DFT results

Formula & Space group & Method & Bulk modulus [GPa] \\
\hline
Ti$_2$WO$_6$ & P$\bar{3}$1m & r2SCAN+U+rVV10 & 240 \\
LaPd$_2$Te$_2$ & Pnma & r2SCAN+rVV10 & 85 \\